Simulation summary

Task: estimate the DFT-HSE06 result for interstitial H near the interface of amorphous HfO2 on amorphous InGa3Zn2O8 (1.9 Å into the amorphous InGa3Zn2O8 from interface 2, bonded to 1 O at charge +1, bonded to 1 In at charge -1) (remark: one site in one model).
Answer: net spin polarization N↑ − N↓ in charge state -1 0.00 Bohr magnetons, closest-neighbor bond length of the H atom, to In, charge state -1 1.686 Å and net atomic charge on the H atom from IAO population analysis, charge state -1 -0.15 e

Q: What does r2SCAN+rVV10 give for the reaction P=O + NH3 → P(NH2)-OH of one molecule with one P=O bond in P-doped silica glass (PSG, atomic P/Si = 1/8, Si$_{32}$P$_{4}$O$_{74}$ supercell) (at one 1.45 Å bond picked as typical, with the attacked P bonded to 4 O, and the double bond's O to 1 P) (remark: the glass is a bond-switching model)?
A: The ZPE(pre-reaction complex) − ZPE(free molecule) − ZPE(empty glass) is 0.05 eV and the zero-point energy correction to the transition-state energy relative to the free gas and the empty glass is -0.01 eV.

Q: What does HSE06-D3//r2SCAN+rVV10 give for chlorine atom adsorbed on the clean (110) facet of GaAs (θ = 0.74 nm⁻²) (remark: the same calculation in r2SCAN+rVV10 missed its lab check)?
A: The adsorption energy E$_{ads}$ (negative = exothermic) is -2.66 eV and the E(adsorbate/surface) − E(surface) − ½E(Cl$_{2}$) is -1.34 eV.

Task: estimate the HISS result for missing oxygen atom in amorphous In-Ga-Zn oxide with In, Ga and Zn in the atomic ratio 1:3:6 (S2 (154-atom structural model)) (remark: a learned potential made the glass; not checked against measurements; corrected for the glass's own relaxation).
Answer: E$_{CBM}$ − ε(+2/0), each charge state in its own ground-state site -0.04 eV

Q: What does transition-state theory with Eckart tunneling on PBE0-D3(BJ)//ωB97X-D3(BJ) give for the gas-phase reaction WF6 + cyclo[CH2SiH2CH2SiH2] → W(CH2SiH2CH2SiH2F)F5 (second reactant: a molecular model of a carbosilane ring of two Si; surface modeled: a low-k organosilicate) (remark: not checked against measurements)?
A: The log10 k at 100 °C (high-pressure limit, k in cm³ molecule⁻¹ s⁻¹) is -36.1, the log10 k at 200 °C (high-pressure limit, k in cm³ molecule⁻¹ s⁻¹) is -31.6, the log10 k at 300 °C (high-pressure limit, k in cm³ molecule⁻¹ s⁻¹) is -28.7 and the log10 k at 400 °C (high-pressure limit, k in cm³ molecule⁻¹ s⁻¹) is -26.6.

Q: What does DFT-r2SCAN give for wurtzite AlN with Lu on 33.3% of the cation sites ((0001) film at 0% biaxial strain, one quasi-random Al32Lu16N48 cell) (remark: not checked against measurements)?
A: The piezoelectrically stiffened longitudinal sound velocity along the c axis is 6.63 km s⁻¹.

Task: estimate the DFT-r2SCAN result for $\mathrm{Nb_{La}}$ in A-La$_{2}$O$_{3}$ (remark: this charge state isn't settled).
Answer: Q$_{Bader}$(Nb), q = +3 2.78 e and Q$_{Bader}$(Nb), q = 0 2.03 e

Task: estimate the DFT-HSE06 result for Mn on Si's site in diamond cubic Si in Fd-3m (charge -1, spin 2, about Cs symmetry, nucleus: Si with 4 Si at 2.33 to 2.36 Å, 3.94 Å from the atom with the most spin) (remark: may be spin-contaminated; the isotropic part lacks core polarization).
Answer: Si-29 contact hyperfine constant -5.88 MHz and ²⁹Si anisotropic hyperfine parameter b (with A∥ = a + 2b) -0.59 MHz

Q: What does r2SCAN+rVV10 give for a free-standing (111) film of 10 cation layers cut from polar orthorhombic (Pca21) ZrO2 (polar axis c, with 4 H2O taken up on each face and 1 × (H⁺ taken off on the positive face and H⁺ added on the negative face) per 46 Å² cell) (remark: not checked against measurements)?
A: The layer-averaged cation Bader charge (cation layer 1, numbered from the positive face of the polarisation) is 2.68 e, the layer-averaged cation Bader charge (cation layer 2, numbered from the positive face of the polarisation) is 2.68 e, the layer-averaged cation Bader charge (cation layer 3, numbered from the positive face of the polarisation) is 2.68 e, the layer-averaged cation Bader charge (cation layer 4, numbered from the positive face of the polarisation) is 2.68 e, the layer-averaged cation Bader charge (cation layer 5, numbered from the positive face of the polarisation) is 2.68 e and the layer-averaged cation Bader charge (cation layer 6, numbered from the positive face of the polarisation) is 2.68 e.

Q: What does r2SCAN ΔSCF on r2SCAN+rVV10 geometries give for a C atom (in CH3; bonded to 3 H, and to Ta of the surface; one of 2 alike) of reacted InMe3 (split into CH3In (on Ta) and 2 × CH3 (on Ta)) on structurally distorted (100)-oriented cubic TaN with a bare surface (θ = 0.65 nm⁻²) (remark: not checked against measurements; the thin slab distorts; the surface is metastable, as it has a lower form; the slab is probably too thin, so it may be 0.4 eV off; other products may be lower)?
A: The C 1s binding energy shift with respect to C bound to 3 H and one In in gaseous trimethylindium after addition of the adsorbate-free substrate's work function is -2.35 eV, the initial-state part of the C 1s shift (relative to C bonded to 3 H and In in gaseous InMe3, after adding the adsorbate-free surface's work function) is -0.24 eV and the final-state (screening) part of the C 1s shift (relative to C bonded to 3 H and In in gaseous InMe3, after adding the adsorbate-free surface's work function) is -2.11 eV.

Q: What does r2SCAN+rVV10 give for AlN(10-10), with one F on each top Al and one H on each top N, after adsorbing 8.6 HF per nm² (surface area of 0.93 nm² per cell) (remark: a rebuilt layer, which a real surface needn't reach)?
A: The mean Bader charge of added H bonded to 1 N is 0.42 e and the mean length of the H-N bonds formed by added H with N coordination number 1 is 1.021 Å.

Q: What does CCSD(T)//ωB97X-D3(BJ) give for the gas-phase dissociation Cu(PF3) → Cu + PF3 (remark: not checked against measurements)?
A: The dissociation energy at 0 K is 0.36 eV.